CaPtRh2O6 (C2/m) (temperature: 300) was studied in Boltzmann equation in PET-MAD, on a structure that the potential relaxed and DFT didn't, where its isotropic average of the lattice thermal conductivity κl at 300 K from MLP-based BTE calculations equals 21.31 W/m·K, its lattice contribution to the thermal conductivity at 300 K, maximum over all directions (Boltzmann transport, machine-learnt potential) equals 34.30 W/m·K, its MLIP-BTE phonon thermal conductivity at 300 K, minimised over all directions equals 4.19 W/m·K, its lattice thermal conductivity anisotropy ratio κ_max/κ_min at 300 K (BTE, machine-learned potential) equals 8.18, its average isotopically pure lattice thermal conductivity at 300 K (BTE, machine-learning potential) equals 21.52 W/m·K and its MLIP-BTE average phonon linewidth normalized by frequency at 300 K equals 0.60 %.

V2O5 (vanadium pentoxide) (C2/m) (temperature: 300) was studied in Boltzmann equation in PET-MAD, on a structure that the potential relaxed and DFT didn't, where its isotropic average of the lattice thermal conductivity κl at 300 K from MLP-based BTE calculations equals 3.73 W/m·K, its lattice contribution to the thermal conductivity at 300 K, maximum over all directions (Boltzmann transport, machine-learnt potential) equals 6.60 W/m·K, its MLIP-BTE phonon thermal conductivity at 300 K, minimised over all directions equals 1.54 W/m·K, its lattice thermal conductivity anisotropy ratio κ_max/κ_min at 300 K (BTE, machine-learned potential) equals 4.29, its average isotopically pure lattice thermal conductivity at 300 K (BTE, machine-learning potential) equals 3.74 W/m·K and its MLIP-BTE average phonon linewidth normalized by frequency at 300 K equals 3.00 %. Experiment gives V2O5 (Pmmn) a thermal conductivity of 4.4 W/(m K) (298 K).

Au3ScO6 (C2/m) (temperature: 300) was studied in Boltzmann equation in PET-MAD, on a structure that the potential relaxed and DFT didn't, where its isotropic average of the lattice thermal conductivity κl at 300 K from MLP-based BTE calculations equals 4.39 W/m·K, its lattice contribution to the thermal conductivity at 300 K, maximum over all directions (Boltzmann transport, machine-learnt potential) equals 6.81 W/m·K, its MLIP-BTE phonon thermal conductivity at 300 K, minimised over all directions equals 1.98 W/m·K, its lattice thermal conductivity anisotropy ratio κ_max/κ_min at 300 K (BTE, machine-learned potential) equals 3.43, its average isotopically pure lattice thermal conductivity at 300 K (BTE, machine-learning potential) equals 4.40 W/m·K and its MLIP-BTE average phonon linewidth normalized by frequency at 300 K equals 2.81 %.

Within Boltzmann equation in PET-MAD, on a structure that the potential relaxed and DFT didn't, Mg3WO6 (R3) (temperature: 300) is found to have an isotropic average of the lattice thermal conductivity κl at 300 K from MLP-based BTE calculations of 6.44 W/m·K, a lattice contribution to the thermal conductivity at 300 K, maximum over all directions (Boltzmann transport, machine-learnt potential) of 6.61 W/m·K, a MLIP-BTE phonon thermal conductivity at 300 K, minimised over all directions of 6.10 W/m·K, a lattice thermal conductivity anisotropy ratio κ_max/κ_min at 300 K (BTE, machine-learned potential) of 1.08, an average isotopically pure lattice thermal conductivity at 300 K (BTE, machine-learning potential) of 6.49 W/m·K and a MLIP-BTE average phonon linewidth normalized by frequency at 300 K of 1.77 %.

Within Boltzmann equation in PET-MAD, on a structure that the potential relaxed and DFT didn't, Cu2MoO4 (P-1) (temperature: 300) is found to have an isotropic average of the lattice thermal conductivity κl at 300 K from MLP-based BTE calculations of 0.91 W/m·K, a lattice contribution to the thermal conductivity at 300 K, maximum over all directions (Boltzmann transport, machine-learnt potential) of 1.25 W/m·K, a MLIP-BTE phonon thermal conductivity at 300 K, minimised over all directions of 0.56 W/m·K, a lattice thermal conductivity anisotropy ratio κ_max/κ_min at 300 K (BTE, machine-learned potential) of 2.24, an average isotopically pure lattice thermal conductivity at 300 K (BTE, machine-learning potential) of 0.91 W/m·K and a MLIP-BTE average phonon linewidth normalized by frequency at 300 K of 6.70 %.

Within Boltzmann equation in PET-MAD, on a structure that the potential relaxed and DFT didn't, CdAlAsTe (R3m) (temperature: 300) is found to have an isotropic average of the lattice thermal conductivity κl at 300 K from MLP-based BTE calculations of 10.42 W/m·K, a lattice contribution to the thermal conductivity at 300 K, maximum over all directions (Boltzmann transport, machine-learnt potential) of 11.30 W/m·K, a MLIP-BTE phonon thermal conductivity at 300 K, minimised over all directions of 8.68 W/m·K, a lattice thermal conductivity anisotropy ratio κ_max/κ_min at 300 K (BTE, machine-learned potential) of 1.30, an average isotopically pure lattice thermal conductivity at 300 K (BTE, machine-learning potential) of 10.63 W/m·K and a MLIP-BTE average phonon linewidth normalized by frequency at 300 K of 0.93 %.

Sc2In8O11 (I4/m) (temperature: 300) was studied in Boltzmann equation in PET-MAD, on a structure that the potential relaxed and DFT didn't, where its isotropic average of the lattice thermal conductivity κl at 300 K from MLP-based BTE calculations equals 6.97 W/m·K, its lattice contribution to the thermal conductivity at 300 K, maximum over all directions (Boltzmann transport, machine-learnt potential) equals 8.54 W/m·K, its MLIP-BTE phonon thermal conductivity at 300 K, minimised over all directions equals 3.82 W/m·K, its lattice thermal conductivity anisotropy ratio κ_max/κ_min at 300 K (BTE, machine-learned potential) equals 2.24, its average isotopically pure lattice thermal conductivity at 300 K (BTE, machine-learning potential) equals 6.97 W/m·K and its MLIP-BTE average phonon linewidth normalized by frequency at 300 K equals 2.98 %.

Within Boltzmann equation in PET-MAD, on a structure that the potential relaxed and DFT didn't, K2BaTiO4 (Pnma) (temperature: 300) is found to have an isotropic average of the lattice thermal conductivity κl at 300 K from MLP-based BTE calculations of 1.99 W/m·K, a lattice contribution to the thermal conductivity at 300 K, maximum over all directions (Boltzmann transport, machine-learnt potential) of 3.34 W/m·K, a MLIP-BTE phonon thermal conductivity at 300 K, minimised over all directions of 1.16 W/m·K, a lattice thermal conductivity anisotropy ratio κ_max/κ_min at 300 K (BTE, machine-learned potential) of 2.88, an average isotopically pure lattice thermal conductivity at 300 K (BTE, machine-learning potential) of 1.99 W/m·K and a MLIP-BTE average phonon linewidth normalized by frequency at 300 K of 3.84 %.